Calculated properties

When NbRe₂ [No. 139] is calculated with DFT-LDA, the formation energy per atom is 0.0 eV per atom. We ran r2SCAN meta-GGA on Sr₂PdS₃ [No. 71] and found that its formation energy per atom is -1.7 eV per atom. When Nb2ZrTiN4 [P4mm] is calculated with SevenNet-l3i5 (machine-learned potential), the formation energy per atom is -1.3 eV per atom. We ran DFT-LDA on Ag3Rh [P-6m2] (remark: doubtful: it includes the strain energy of another functional's geometry) and found that its formation energy per atom is 0.2 eV per atom. When AgMo [No. 129] is calculated with DFT (PBE), the formation energy per atom is 0.4 eV per atom. We ran DFT (PBEsol) on Ti₃W₃Al₂ [No. 155] and found that its formation energy per atom is -0.2 eV per atom. When Ga4As3Sb [I-42m] is calculated with DFT-LDA, the formation energy per atom is -0.3 eV per atom. When ordered Hf₀.₅Zr₀.₅N [No. 187] is calculated with DFT (PBE), the formation energy per atom is -1.8 eV per atom. When ScCuSn [No. 216] is calculated with SCAN (remark: doubtful: it includes the strain energy of another functional's geometry), the formation energy per atom is -0.7 eV per atom. When TaRuCN [P3m1] is calculated with r2SCAN+D3(BJ) (remark: doubtful: it includes the strain energy of another functional's geometry), the formation energy per atom is 0.0 eV per atom. When InBN₂ [No. 115] is calculated with DFT-LDA, the formation energy per atom is -0.3 eV per atom. When Heusler TaRu₂Ga [No. 225] is calculated with DFT-LDA, the formation energy per atom is -0.6 eV per atom. When Al3P2N [Cmc21] is calculated with PET-OMAD-S (machine-learned potential), the formation energy per atom is -0.8 eV per atom. When Nb₂VN₃ [No. 187] is calculated with PET-OMat-S (machine-learned potential), the formation energy per atom is -1.1 eV per atom. When WTaN₂ [No. 156] is calculated with DFT (PBEsol), the formation energy per atom is -0.5 eV per atom. We ran DFT (PBEsol) on LiBSnO₄ [No. 82] and found that its formation energy per atom is -2.1 eV per atom. We ran r2SCAN meta-GGA on Li8I7Cl [Fm-3m] and found that its formation energy per atom is -1.5 eV per atom. When HfTi₂C₃ [No. 139] is calculated with r2SCAN meta-GGA, the formation energy per atom is -1.0 eV per atom. We ran r2SCAN meta-GGA on Ni₃PdIn₂ [No. 187] and found that its formation energy per atom is -0.1 eV per atom. We ran r2SCAN meta-GGA on Mo₂PtCu [No. 99] and found that its formation energy per atom is 0.0 eV per atom. We ran RPBE on CuRhAl2 [P4/mmm] and found that its formation energy per atom is -0.6 eV per atom. When SrGa2 [P6/mmm] is calculated with PET-OMat-S (machine-learned potential), the formation energy per atom is -0.5 eV per atom. When Nb₄CN₂ [No. 139] is calculated with DFT (PBEsol), the formation energy per atom is -1.0 eV per atom. We ran SevenNet-0 (machine-learned potential) on macedonite (PbTiO₃) (remark: doubtful: it relaxed to a cell whose proportions differ from the given one's by over 8%) and found that its formation energy per atom is -2.4 eV per atom. In experiments on PbTiO3 (P4mm), the formation enthalpy is -1198.7 kJ/mol (macedonite, 298.15 K). When HfTaC [No. 156] is calculated with DFT (PBEsol), the formation energy per atom is -0.6 eV per atom. We ran DFT (PBE) on Zr₃NbN₄ [No. 221] and found that its formation energy per atom is -1.6 eV per atom. We ran PET-OMAD-S (machine-learned potential) on CsCl-type RhIn [No. 221] and found that its formation energy per atom is -0.4 eV per atom. We ran DFT (PBEsol) on Ti₂RuC [No. 194] and found that its formation energy per atom is -0.6 eV per atom. We ran SevenNet-l3i5 (machine-learned potential) on Hf2TiNbN4 [I-4m2] and found that its formation energy per atom is -1.6 eV per atom. When AgZnPS₄ [No. 82] is calculated with PET-OMat-S+D3(BJ) (machine-learned potential), the formation energy per atom is -0.4 eV per atom. When HfNbC₂ [No. 164] is calculated with SevenNet-l3i5 (machine-learned potential), the formation energy per atom is -0.4 eV per atom. When In₂BP₃ [No. 119] is calculated with DFT (PBE), the formation energy per atom is 0.0 eV per atom.